Calculated properties

[r2SCAN+rVV10] 2H-MoS2 in P63/mmc, Ce on Mo's site: net atomic charge of Ce from Bader analysis, defect charge state -1 = 1.62 e, net atomic charge of Ce from Bader analysis, defect charge state -2 = 1.59 e